First-principles data

With PBEsol, we obtain for Sr2AlNbO6 in Fm-3m (-0.8% uniaxial strain along [110]) a calculated band gap of 3.0 eV. Calculations on rhombohedral indium gallium aluminum antimonide InGa$_3$Al$_3$Sb$_7$ in R3m with PBEsol yield a compression modulus of 51 GPa. With BEEF-vdW, we obtain for La2PtCu3 in Pmm2 a density of states N(E) averaged over approximately E$_F$ ± 0.4 eV of 0.669 states/eV per atom. With HSE03, we obtain for YPd in Cmcm (+2.4% uniaxial strain along [010], other dimensions held) a calculated band gap of 0.0 eV. With PBEsol, we obtain for orthorhombic BiInSb$_2$Se$_6$ in Imm2 a formation energy from the elements of -0.2 eV/atom. Calculations on tetragonal cesium rubidium sulfide CsRbS in P4$_2$/mmc with MN15-L yield a direction-averaged hole mass m$_h$ (harmonic mean) of 2.244 m0. With r2SCAN, we obtain for orthorhombic scandium molybdenum nitride ScMoN$_3$ in Cmcm a direction-averaged hole mass m$_h$ (harmonic mean) of 0.598 m0, a Hill-averaged shear modulus G$_H$ of 68.16 GPa, a modulus of elasticity (Hill average) of 180.0 GPa, a ν$_{VRH}$ of 0.321 and a longitudinal wave velocity of the polycrystalline aggregate of 7.171 km/s. Calculations on trigonal Hf$_2$PtS$_4$Se$_2$ in P3m1 with TASK yield a direction-averaged hole mass m$_h$ (harmonic mean) of 1.658 m0. With r2SCAN, we obtain for monoclinic Rb$_2$TeBr$_3$Cl$_3$ in Cm a mean high-frequency relative permittivity of 3.441 and a n$_∞$ (orientational average) of 1.855. Calculations on SnSi3Ge3C in Cm with HSE06 yield a formation energy from the elements of 0.3 eV/atom. With BEEF-vdW, we obtain for A15 Mo$_3$Ir a softest optical mode frequency at q = 0 (negative if unstable) of 83.87 cm^-1. Calculations on LaSbO4 in I41/a with r2SCAN (remark: without LO-TO splitting) yield a highest optical phonon frequency at Γ of 738 cm^-1.